Formula & Method & Remark & Adatom–surface-atom exchange energy [eV] \\
\hline
one Mo adatom on strained Al(111) (ε_xx = ε_yy = +3%) & r2SCAN+rVV10 & functionals disagree on its spin & -2.084 \\